Simulation summary

Within hybrid DFT (HSE06), neutral antisite Ge on the Rh sublattice in CaRhGe2 in No. 12 (32-atom cell) is found to have an electronic density of states near the Fermi level (within about 0.4 eV) of 0.308 states/eV per atom. Ti4NbGe3 in No. 140 was studied in rev-vdW-DF2, where its electronic density of states near the Fermi level (within about 0.4 eV) equals 0.868 states/eV per atom. paramontroseite VO2 was studied in PBEsol+SOC, where its electronic density of states near the Fermi level (within about 0.4 eV) equals 0.524 states/eV per atom, its highest spin magnetic moment among all atomic sites equals 1.021 μB and its maximum magnitude of the site-projected orbital moment equals 0.025 μB. UAsTe in No. 129 was studied in AM05, where its electronic density of states near the Fermi level (within about 0.4 eV) equals 2.263 states/eV per atom, its spin polarisation of the electronic states near the Fermi level equals 82.76 % and its highest spin magnetic moment among all atomic sites equals 2.141 μB. Experimentally, UAsTe (I4/mmm) has an ordered moment of 1.29 μB (for U, neutron diffraction). Within HISS, an I dopant on a Te site in AgInSeTe in No. 160 (1 in 7) is found to have an electronic density of states near the Fermi level (within about 0.4 eV) of 0.168 states/eV per atom. A neutral O interstitial in MgVGaO4 in No. 74 (28-atom cell) was studied in v2-sregTM, where its electronic density of states near the Fermi level (within about 0.4 eV) equals 0.140 states/eV per atom, its spin polarisation of the electronic states near the Fermi level equals 93.85 %, its total spin magnetic moment of the cell equals 5.999 μB and its highest spin magnetic moment among all atomic sites equals 1.790 μB. Within WC, Nb2W4C3N3 in No. 156 is found to have an electronic density of states near the Fermi level (within about 0.4 eV) of 0.276 states/eV per atom. Within DFT (r2SCAN), a Pb dopant on a Sn site in TiCoSn in No. 62 (1 in 8) is found to have an electronic density of states near the Fermi level (within about 0.4 eV) of 0.532 states/eV per atom.